{"formula": "the W-terminated WC-type WC(0001) / hcp Ru(0001) junction", "case": "listed from the bottom up, matched at 13:16 surface cells, strained by up to 1.5%, each crystal's close-packed rows turned from the last one's by 14°", "xc": "r²SCAN", "remark": "an idealized interface", "areal net Bader charge density of the lower WC slab [e/nm²]": 3.6, "upper ruthenium net Bader charge per unit area [e/nm²]": -3.6}